Within DD-RSH-CAM, interstitial Ti in orthorhombic Sb2Se3 in Pnma (remark: a lower state may be missing; less sure for a partly filled d or f shell; this method missed its lab check) is found to have a (4+/3+) CTL above the VBM of 0.36 eV, a (4+/3+) CTL below the CBM of 1.01 eV, a (3+/2+) CTL above the VBM of 1.01 eV and a (3+/2+) CTL below the CBM of 0.36 eV. Within DD-r2SCAN, Cd on Ga's site next to Mg on Ga's site in zinc-blende GaP in F-43m (in its lowest form at each charge) (remark: not checked against measurements) is found to have a (0/-) CTL above the VBM of 0.10 eV, a pressure coefficient of the (0/-1) transition level relative to the valence band maximum of 2 meV/GPa and a ∂(E_CBM − ε(0/-1))/∂P of -20 meV/GPa. Within optB88-vdW//rev-vdW-DF2, Ta(CH3)3Cl2(ads) → Ta(CH3)3Cl(ads) + Cl(ads) on Al-terminated Al3Ta(110) at an Cl precoverage of 7.2 nm⁻² (A = 1.4 nm²) (remark: the same calculation in rev-vdW-DF2 missed its lab check on clean surfaces' barriers; the layer has a lower arrangement that the search missed; the barrier may be far too high, as the path may not begin at the reactant's lowest pose; the surface itself rearranges; counts from the reactant's rearranged layer; may include a further rebuilding of the surface; only an estimate, as no saddle converged) is found to have an apparent activation barrier, referenced to the gas-phase reactant of 0.91 eV. Within HISS, S on O's site near the interface of amorphous HfO2 on monolayer WS2 (0.7 Å into the amorphous HfO2 from interface 1, at a site bonded to 2 Hf) (remark: one site in one model; a metastable level in HSE06; the same calculation in HSE06 missed its lab check) is found to have a trap energy above the valence band of 1L WS2, +1/0 transition of 0.37 eV. An O atom (bonded to 2 In and 2 Zn at 1.93 to 2.29 Å) in amorphous In-Zn oxide (In:Zn = 1:5) (defect-free, quenched sample 4) was studied in HSE06 on r2SCAN geometries (remark: such values missed their lab check; a learned potential made the glass), where its ¹⁷O quadrupolar coupling constant C_Q equals 1.75 MHz. An O atom (in C6H15O3Ti; bonded to C and Ti) of the adsorbed product of the step O-Ti(OiPr)3* + H2O → O-Ti(OH)(OiPr)2* + iPrOH (earlier: Ti(OiPr)4 binds at O-H and loses OiPr as iPrOH) on amorphous InGaZnO4 with 6.9 OH groups/nm² (at a coverage of 0.86/nm²) was studied in r2SCAN on r2SCAN+rVV10 geometries (remark: one small patch, and a learned potential made the glass; the surface is metastable, as it has a lower form; the product may have lower forms), where its ground-state q_Bader(O) equals -1.14 e, its final-state partial charge on O from Bader analysis, including the charge of the core hole equals -0.70 e and its Bader electron gain ΔN of the adsorbate in response to core ionization (overestimates the transferred charge) equals 0.26. the gas-phase reaction of IrF6 with (CH3)2NNH2 to form Ir(CH3N(CH3)NH)F5 by proton transfer and HF elimination was studied in ωB97M-V//ωB97X-D3(BJ) (remark: this method missed its lab check on activation energies; strong spin-orbit coupling is left out), where its ΔH‡ for the quartet channel at T = 298 K referenced to the isolated reactants equals -91.5 kJ mol⁻¹. Within optB86b-vdW on r2SCAN geometries, interstitial Ta in Nb2N in P-31m (remark: not checked against measurements; a lower, disordered structure isn't counted; it pushes an atom of Nb off its site) is found to have a dissolution energy of Ta, referenced to bulk Ta of 7.61 eV. Within ωB97M-V/C-PCM//B3LYP-D4, the process NH2OH + SiH2(OH)(SiH3) → SiH2(OH)(ONH2) + SiH4 in the aqueous phase (undissociated species, c = 1 mol/L, pure H2O as implicit solvent only) (remark: checked against only a few measurements) is found to have a free energy of reaction ΔG_r (T = 25 °C) of -109.2 kJ mol⁻¹. The recoil ejection of Mo from the surface of surface obtained by adding 5.1 S atoms per nm² to bare Mo(100) (Mo pushed directly away from the surface along its normal, 9 Mo-Mo and 2 Mo-S bonds holding it, 1.06 Å beneath the uppermost atom, 0.79 nm² cell at 0 K) was studied in r2SCAN, where its pre-kick average length of its Mo-Mo surface bonds equals 2.93 Å, its pre-kick mean Mo-S bond length to the surface equals 2.46 Å, its pre-kick Bader charge of the kicked Mo equals 0.32 e, its mean Bader charge ⟨q_Mo⟩ of its bonding partners before the recoil equals 0.20 e and its mean Bader charge ⟨q_S⟩ of its bonding partners before the recoil equals -0.97 e. Sr on Zn's site in Zn2SnO4 in P4122 (on the 4c site with 4 O neighbours at a mean 1.99 Å) was studied in DD-RSH-CAM (remark: the host's gap may be too wide), where its (+/0) CTL above the VBM equals 0.96 eV and its (+/0) CTL below the CBM equals 3.82 eV. An O atom (neighbours Ga at 1.87 Å (which has 4 O), Ga at 2.04 Å (6 O), In at 2.08 Å (5 O)) in amorphous phase of In-Ga-Zn-O with 1:4:1 cation stoichiometry (sample 2, generated by quenching, no defect introduced, smeared by 1 eV, energy axis anchored to the peak position measured for ZnO) was studied in LAK with a full core hole on r2SCAN geometries (remark: such values missed their lab check; a learned potential made the glass), where its X-ray absorption onset E_onset at the O K edge (0.25 Mb criterion) equals 531.98 eV, its absorption-weighted mean photon energy ⟨E⟩ at the O K edge from 528 to 548 eV equals 538.48 eV, its position of the 1st of 3 absorption peaks at the O K edge equals 535.3 eV, its energy of the 2nd of 3 peaks in the O K-edge XANES equals 539.0 eV and its O K-edge absorption peak energy (3rd of 3 peaks) equals 543.8 eV. Within r2SCAN, an added Cl atom (bonded to 1 Al at 2.24 Å and 2 Hf at 2.59 to 2.63 Å; 1.9 Å into the amorphous HfO2 from the electrode's outer plane) at Cl on O's site (1.9 Å into the amorphous HfO2 from the electrode's outer plane) in a stack of amorphous HfO2 film with Ti3AlC(001) top and bottom electrodes (remark: one small model of the interface; the stack's own moments are left out) is found to have a q_Bader(Cl) in the ground state of -0.90 e and a core-hole-induced increase in on-site electron occupation for bands within about 1 eV of E_F of 0.00. Within r2SCAN, an In atom (bonded to 5 O; 3.77 Å from the defect) at an O vacancy with one H 2.9 Å away (charge -1; as H on metal; the missing O was bonded to 3 In and 1 Zn; the metals nearest to the vacant site are In at 1.9 Å, In at 2.1 Å, Zn at 2.2 Å, In at 2.2 Å and In at 3.6 Å) in amorphous phase of In-Ga-Zn-O with 4:1:1 cation stoichiometry (remark: not checked against measurements; a learned potential made the glass; it may ionize in a larger cell; metals trap two of the electrons, and in HSE06 such forms are almost never as stable as charge +1; without the cell's charged background, about 0.2 eV higher per unit of positive charge; with the core hole its sign may differ) is found to have an initial-state In 1s core-level binding energy shift relative to the In average in the defect-free film of 0.01 eV and a defect-induced initial-state shift in the In 1s binding energy of the same atom of 0.04 eV. An O atom (of a hydroxyl; neighbours Ga at 1.89 Å (which has 4 O), Ga at 2.15 Å (5 O); H at 0.999 Å; 1.0 Å from the defect) at interstitial H (charge +1; as a hydroxyl; nearest metals Ga at 2.4 Å, Zn at 2.6 Å, Zn at 2.6 Å, Ga at 2.6 Å and Zn at 2.7 Å) in amorphous gallium zinc oxide with an atomic Ga:Zn ratio of 1:1 was studied in r2SCAN with half a core hole (remark: such values missed their lab check; a learned potential made the glass), where its O K-edge NEXAFS onset shift referenced to the same atom without the defect equals 1.55 eV and its ΔE_centroid (O K-edge XAS, relative to the same atom without the defect) equals 1.40 eV. the gas-phase reaction Hf(OMe)4(OMe2) → Hf(OMe)4 + Me2O was studied in ωB97M-V//PBE0-D3(BJ) (remark: not checked against measurements), where its ΔG (298 K, 1 bar) equals 4 kJ mol⁻¹ and its ΔG (500 K, 1 bar) equals -27 kJ mol⁻¹. A pair made of a substitutional sulfur dopant and a single vacancy in diamond-cubic Ge (most favourable atomic arrangement for each defect charge) was studied in DD-r2SCAN (remark: the spin is unsure), where its (0/-) CTL above the VBM equals 0.27 eV, its pressure coefficient of the (0/-1) transition level relative to the valence band maximum equals -8 meV/GPa and its ∂(E_CBM − ε(0/-1))/∂P equals 56 meV/GPa. GaSb in F-43m (in compression along [110], other stresses relaxed) was studied in r2SCAN, where its deformation energy (12% compressive strain) equals 145.4 meV atom⁻¹, its deformation energy (14% compressive strain) equals 201.8 meV atom⁻¹, its deformation energy (14.6% compressive strain) equals 221.4 meV atom⁻¹ and its deformation energy (16% compressive strain) equals 263.4 meV atom⁻¹. gaseous IrCp(NH3) (name: ammine(cyclopentadienyl)iridium) was studied in G0W0@ωB97X-D3(BJ)//ωB97X-D3(BJ) (remark: not checked against measurements), where its electron binding energy of occupied level 13, numbered downward from the highest with degenerate levels taken together equals 13.4 eV, its electron binding energy of occupied level 14, numbered downward from the highest with degenerate levels taken together equals 14.2 eV, its electron binding energy of occupied level 15, numbered downward from the highest with degenerate levels taken together equals 17.1 eV, its electron binding energy of occupied level 16, numbered downward from the highest with degenerate levels taken together equals 17.6 eV, its electron binding energy of occupied level 17, numbered downward from the highest with degenerate levels taken together equals 17.9 eV and its electron binding energy of occupied level 18, numbered downward from the highest with degenerate levels taken together equals 22.0 eV. Within r2SCAN, h-BN-like Al0.75Sc0.25N with 6.25% Zr and 2.08% compensating vacancies on the cation sublattice, constrained to be planar (in-plane cell vectors of the wurtzite phase's (0001) plane scaled by +3% biaxial strain, one special quasi-random Al32Sc12Zr3N48 cell) (remark: not checked against measurements) is found to have an energy difference from the wurtzite film, E − E_film(wurtzite) of 70.0 meV per formula unit. Within r2SCAN ΔSCF on r2SCAN+rVV10 geometries, a surface Zn atom (bonded to 3 O, and to 3 F of the adsorbate; 1.5 Å below the adsorbate-free surface's top heavy atom) beside reacted MoF6 (turned into F6MoO (with O from the slab, on Zn)) on ZnO(10-10) (wurtzite), hydroxylated, with 3.0 terminal OH/nm², 3.0 bridging OH/nm² and 3.0 H2O/nm² (at a coverage of 0.75/nm²) (remark: its lab check passed, but had no case like this; its calibration, in a metal, may not carry over; other products may be lower) is found to have a binding energy E_b of the zinc 2p3/2 level with respect to the vacuum level of the surface without adsorbates (calibrated to one measured line) of 1025.94 eV. the process Si(NH2)3(SiH3) + H2O → Si(OH)(NH2)3 + SiH4 in the aqueous phase (undissociated species, c = 1 mol/L, pure H2O as implicit solvent only) was studied in DLPNO-CCSD(T)/CBS//B3LYP-D4 plus ωB97M-V/SMD solvation (remark: checked against only a few measurements), where its free energy of reaction ΔG_r (T = 25 °C) equals -122.6 kJ mol⁻¹. Pd_1 on Al(100) was studied in RPBE (remark: the same calculation in r2SCAN+rVV10 missed its lab check on barriers; the adatom is partly embedded, or the surface buckles under it), where its E_a for hopping along the fast-diffusion direction equals 1.146 eV. Within r2SCAN, Mn on Al's site in AuAl2 in Fm-3m (rich limits set by the pure elements or spontaneous vacancies, ignoring other compounds) (remark: not checked against measurements) is found to have a heat of solution of bulk manganese at the Au-rich limit of -0.12 eV and a heat of solution of bulk manganese at the Al-rich limit of 0.61 eV. Within PBEsol ΔSCF on r2SCAN+rVV10 geometries, a C atom (in C11H10Co2O5; bonded to 2 C and 2 Co) of the adsorbed product of the step CCTBA → CO* + C11H10Co2O5* (CCTBA dissociates at its Co-C bond) on pristine TiN (100) facet (at a coverage of 0.86/nm²) (remark: not checked against measurements; the product may have lower forms; a charge-transfer final state, so the main line may lie higher) is found to have a core-level C 1s binding-energy shift (relative to C bonded to 2 C and 2 Co in gaseous CCTBA, after adding the adsorbate-free surface's work function) of -3.15 eV. Within optB86b-vdW on r2SCAN geometries, hafnium incorporated on the silicon sublattice in IrSi in Pnma, no. 62 (chemical potentials bounded by the elemental phases or spontaneous vacancy formation, competing compounds not considered) (remark: not checked against measurements) is found to have a heat of solution of bulk hafnium at the Ir-rich limit of -0.77 eV and a heat of solution of bulk hafnium at the Si-rich limit of 0.52 eV. InGaZnO4 (space group R3m) doped with 3.1×10²¹ cm⁻³ Pb on 25% of the In sites (host crystal with unmixed Ga and Zn layers at its undoped r2SCAN lattice constants, regularly spaced neutral dopants, without spin-orbit effects) was studied in r2SCAN (remark: not checked against measurements; its carriers are neither clearly free nor bound), where its mean energy of the Pb s level in the conduction band (above the valence band edge) equals 1.86 eV, its bottom of the Pb s level in the conduction band (above the valence band edge) equals 1.13 eV, its top of the Pb s level in the conduction band (above the valence band edge) equals 2.14 eV, its filling of the Pb s level in the conduction band equals 47 % and its share on Pb of the Pb s level in the conduction band equals 35 %. Within r2SCAN on HSE06 geometries, lanthanum incorporated on the hafnium sublattice in hafnon (HfSiO4) (charge 0, spin 1/2, about C1 symmetry, nucleus: O with 1 Si at 1.66 Å and 2 Hf at 2.18 to 2.29 Å, 2.25 Å from the atom with the most spin) (remark: the defect's images may have set the spin's place; in a test radical the isotropic part was over 25% off the all-electron value) is found to have an isotropic ¹⁷O hyperfine constant A_iso of -63.3 MHz and an axial component of the ¹⁷O hyperfine tensor, (A∥ − A_iso)/2 of -53.3 MHz. Interstitial phosphorus diffusion in Ru2Al3 in I4/mmm, no. 139 (transport along [001], the axis of lowest mobility) was studied in RPBE + harmonic transition-state theory on rescaled r2SCAN geometries and vibrations (remark: not checked against measurements; most of the impurity would be trapped at vacancies, so a measured diffusivity would be lower), where its common logarithm of the diffusion constant in m² s⁻¹ at 100 °C equals -36.6, its common logarithm of the diffusion constant in m² s⁻¹ at 400 °C equals -22.7, its common logarithm of the diffusion constant in m² s⁻¹ at 800 °C equals -16.3, its activation energy for diffusion from the Arrhenius slope at 400 °C equals 2.31 eV and its log₁₀[D₀/(m² s⁻¹)] at 400 °C equals -5.4. Within rev-vdW-DF2//r2SCAN+rVV10, the etch step (*Ge)(*Si)SiF2 + HF(g) + H2O(g) → (*Ge)SiF3 + *SiH + H2O(g) (HF breaking the Si-Si back bond, with H2O as the proton's relay; once the site has reacted with 1 HF) on Si0.5Ge0.5(100)-2×1 with one H saturating the dangling bond of each dimer atom (the Si whose 2.35 Å bond is severed, initially bonded to F (1.60, 1.61 Å), Si (2.35 Å) and Ge (2.39 Å), simulation cell of 1.22 nm²) (remark: not checked against measurements; one random arrangement of the alloy) is found to have a pre-reaction coadsorption energy of the two molecules (negative values indicate binding) of -0.76 eV, an E(separated products) − E(separated reactants) of -1.12 eV, a reaction energy from separated reactants to adsorbed products of -1.23 eV and a desorption energy of the gas-phase product of 0.10 eV. Within DD-PBE0 on HSE06 geometries, a pair made of magnesium incorporated on the boron sublattice and hydrogen at an interstitial site in c-BN (charge -1, spin 1/2, about C3v symmetry, nucleus: N with 4 B at 1.56 to 1.57 Å, 3.09 Å from the atom with the most spin) (remark: this charge is never the stable one) is found to have a ¹⁴N isotropic hyperfine coupling constant of 5.56 MHz, a nitrogen-14 anisotropic hyperfine parameter (A∥ − a)/2 of 0.18 MHz, a C_Q(¹⁴N) of -0.01 MHz and a Voronoi spin population of the atom of 0.002 electrons. the vapor-phase conversion of B(CH2CH3)(CH3)2 and Zn(C2H5)2 into B(CH2CH3)2(CH3) and Zn(C2H5)(CH3) by exchange of ligands was studied in transition-state theory with Eckart tunneling on ωB97M-V//ωB97X-D3(BJ) (remark: not checked against measurements), where its base-10 logarithm of the limiting high-pressure rate constant k_∞ in cm³ molecule⁻¹ s⁻¹ at 100 °C equals -19.3, its base-10 logarithm of the limiting high-pressure rate constant k_∞ in cm³ molecule⁻¹ s⁻¹ at 200 °C equals -18.7, its base-10 logarithm of the limiting high-pressure rate constant k_∞ in cm³ molecule⁻¹ s⁻¹ at 300 °C equals -18.3 and its base-10 logarithm of the limiting high-pressure rate constant k_∞ in cm³ molecule⁻¹ s⁻¹ at 400 °C equals -18.0.